At the LAK on r2SCAN geometries level, an O atom (bonded to 2 In, 1 Ga and 1 Zn at 1.90 to 2.25 Å) in amorphous InGaZnO4 generated with a cooling rate of 3 K/ps (defect-free, quenched sample 7) (remark: such values missed their lab check; a learned potential made the glass) shows a NQCC C_Q for ¹⁷O of 4.09 MHz.